Simulation summary

NaNCO in R3m, +1.6% uniaxial strain along [0001] by PET-OMat-S (machine-learned potential) => strain-induced change in total energy 0.889 meV/atom, axial stress under uniaxial loading (tensile positive) 1.197 GPa
GeSi2O6 in C2, [010], [100] shear strain component = +1.5% by r2SCAN (remark: doubtful: it includes the strain energy of another functional's geometry) => strain-induced change in total energy 0.272 meV/atom
ordered Ge0.9375Si0.0625 in P3m1, (0001) plane strained biaxially by -2.4% by Tersoff (force field) => strain-induced change in total energy 15.98 meV/atom, mean in-plane stress σ∥ (positive = tensile) -4.883 GPa
Zn5HgS4Se2 in Cm, (001) plane strained biaxially by +1.5% by Stillinger-Weber (force field) => strain-induced change in total energy 3.915 meV/atom, mean in-plane stress σ∥ (positive = tensile) 1.920 GPa